[HSE] BaSrMgGa₂As₄ (space group Cm, No. 8): calculated direct band gap = 0.786 eV
[HSE12] IrNiAg3Pt2 (space group Cm), on the lattice of IrNiCu2Ag3: calculated energy gap = 0.00 eV